Computed values

one He atom on free-standing monolayer 1H-MoS2 with a hole of one ring (three Mo and three S columns); transition-state theory on HSE06-D3(BJ) on r2SCAN+rVV10 geometries (remark: not checked against measurements; the empty sheet may be in a higher spin state; rough, by a factor of ten or more; no tunnelling); log₁₀ of the per-pore translocation rate in s⁻¹ from gas at 25 °C and 1 bar 8.1; log₁₀ of the per-pore translocation rate in s⁻¹ from gas at 400 °C and 1 bar 8.0